DFT results

MoNi2Al (P4/mmm); PET-OMat-S (machine-learned potential); heat of formation -0.32 eV atom⁻¹
tetragonal Mg1 Nb1 Ti2 (P4/mmm, tetragonal), with the lattice vectors of Ti2NbIn; r2SCAN+D3(BJ)-ATM; calculated band gap 0.00 eV